r²SCAN+rVV10 predicts that an isolated Mo adatom on Cu(110) under 3% biaxial tensile strain (remark: the adatom is metastable, as it's lower once it enters or rearranges the surface) has a minimum adatom–Cu distance in the ground-state adsorption geometry of 2.56 Å, a perpendicular height over the clean surface's highest atom, in the most favorable site of 1.37 Å, a net atomic charge from Bader analysis at the most stable site of 0.39 e and an absolute Hirshfeld spin moment of the adatom at its most stable site of 3.75 Bohr magnetons.